Σ55 (9-52)[11-2] symmetric tilt grain boundary in fcc Ir | r2SCAN | shortest Ir-Ir distance 2.48 Å